When a hexagonal wurtzite Al<sub>0.67</sub>Sc<sub>0.33</sub>N(0001) slab between the Ti-terminated (111) surfaces of two TiN electrodes shorted together (8 cation planes thick, ordered alloy with zigzag chains of the rarer cation, rock-salt TiN strained to fit the film, abrupt single-domain model, polarized from bottom to top, with one added H atom in the layer of cation plane 2 from the bottom, one per 55 Å², neutral cell, planes counted from the interface that the polarization points away from) is calculated with r2SCAN+rVV10 (remark: not checked against measurements; the electrode is strained by up to 5.6%), the mean cation Bader charge q<sub>Bader</sub> in cation plane 7 is 2.22 e and the mean cation Bader charge q<sub>Bader</sub> in cation plane 8 is 1.74 e.